DFT results

We ran HSE06 on YHfNbO$_6$ (space group P$\bar{3}$1c, no. 163) and found that its calculated energy band gap is 5.24 eV.